Na2SnMoO6 (space group R-3); DFT (PBE); hole conductivity effective mass (directional harmonic mean) 3.047 m₀; arithmetic mean of the Voigt and Reuss shear moduli 51.14 GPa; polycrystalline Young's modulus (Hill) 135.2 GPa; elastic stiffness constant C11 230.5 GPa; elastic stiffness constant C12 81.79 GPa